{"formula": "Rb₂Al₂Se₃S", "sg": "No. 1", "xc": "PBEsol", "calculated energy band gap [eV]": 2.7}
{"formula": "BaAgBiTe3", "sg": "P21/m", "case": "(010) surface, 6.8 Å film", "xc": "HSE06", "calculated energy band gap [eV]": 1.4}